Computed values

compound & symmetry & case & theory & DOS within ~0.4 eV of E$_F$ [states/eV per atom] \\
\hline
Sr3Zr2NbO9 & P-3m1 & +2.25% uniaxial strain along [11-20] & GGA-PBEsol & 0.197 \\